| crystal | space group | functional | average volume per atom [Å^3/atom] |
|---|---|---|---|
| W7Rh6 | R-3m, no. 166 | SevenNet-0 (machine-learned potential) | 15.6 |